- α-cristobalite SiO2(101) with 4.9 Si-H per nm², recoil ejection of O from the surface, kick along the outward normal to the O atom, which has 2 O-Si bonds to the surface and lies 1.34 Å below the highest atom, 1.63 nm² cell at 0 K: DFT (r2SCAN) mean length of its O-Si bonds to the surface (before the kick) 1.62 Å, Bader charge on the kicked O atom before the kick -1.61 e, mean Bader charge ⟨q_Si⟩ of its bonding partners before the recoil 3.16 e